DFT results

[HSE06 (relaxed in HSE06) + transition-state theory with r2SCAN prefactors] O vacancy occupied by two H in amorphous InGaZnO4, mean over sites (remark: a learned potential made the glass; not checked against measurements): log10 of the lowest-barrier hop's rate per second (charge 0, from two H on metals to one H on metal and a hydroxyl, at 100 °C) = -3.3, log10 of the lowest-barrier hop's rate per second (charge 0, from two H on metals to one H on metal and a hydroxyl, at 250 °C) = 1.5, log10 of the lowest-barrier hop's rate per second (charge 0, from two H on metals to one H on metal and a hydroxyl, at 400 °C) = 4.2